Computed values

Task: estimate the PBEsol + Kubo-Greenwood result for amorphous Ru36Ta24C40 (a-Ru36Ta24C40) (melt-quenched, frozen ions) (remark: the same calculation in r2SCAN missed its lab check on glasses; some light atoms bonded to each other; a learned potential made the glass).
Answer: residual resistivity 207 μΩ cm

Q: What does r2SCAN + Kubo-Greenwood on PBEsol geometries give for vanadium atoms randomly occupying titanium lattice sites in titanium disilicide in Fddd (c = 2.9/100 per lattice site, or 9% relative to Ti sites only, static ions, directional average) (remark: the extrapolation to zero broadening is over 20% unsure)?
A: The residual resistivity is 8.3 μΩ cm and the residual resistivity per defect concentration is 2.9 μΩ cm per % of sites.

Task: estimate the PBEsol + Kubo-Greenwood result for gallium atoms randomly occupying silicon lattice sites in cobalt disilicide in Fm-3m (c = 2.9/100 per lattice site, or 4% relative to Si sites only, static ions, directional average) (remark: the extrapolation to zero broadening is over 20% unsure).
Answer: residual resistivity 4.2 μΩ cm and residual resistivity per defect concentration 1.4 μΩ cm per % of sites

Q: What does LDA + Kubo-Greenwood on PBEsol geometries give for argon atoms randomly occupying ruthenium lattice sites in elemental ruthenium in P63/mmc (c = 6.2/100 per lattice site, no phonons, direction-averaged)?
A: The residual resistivity is 54.9 μΩ cm and the residual resistivity per defect concentration is 8.8 μΩ cm per % of sites.

Q: What does r2SCAN + Kubo-Greenwood on PBEsol geometries give for randomly placed W atoms on Ta sites in Ta in Im-3m (25.0 per 100 lattice sites, atoms at rest, averaged over directions)?
A: The residual resistivity is 7.9 μΩ cm and the residual resistivity per defect concentration is 0.32 μΩ cm per % of sites.

Q: What does LDA + Kubo-Greenwood on PBEsol geometries give for arsenic atoms randomly occupying iridium lattice sites in iridium in Fm-3m (c = 12.0/100 per lattice site, no phonons, direction-averaged) (remark: spin-orbit coupling, which is left out, would probably raise it)?
A: The residual resistivity is 51.7 μΩ cm and the residual resistivity per defect concentration is 4.3 μΩ cm per % of sites.

Q: What does PBEsol + Kubo-Greenwood give for arsenic atoms randomly occupying tungsten lattice sites in wolfram in Im-3m (c = 3.0/100 per lattice site, no phonons, direction-averaged) (remark: spin-orbit coupling, which is left out, would probably raise it)?
A: The residual resistivity is 30.6 μΩ cm and the residual resistivity per defect concentration is 10 μΩ cm per % of sites.

Q: What does PBEsol + Kubo-Greenwood give for amorphous Ti45C30N25 (melt-quenched, atoms at rest) (remark: the same calculation in r2SCAN missed its lab check on glasses; the true value may be far higher, owing to localization; some light atoms bonded to each other; a learned potential made the glass)?
A: The residual resistivity is 285 μΩ cm.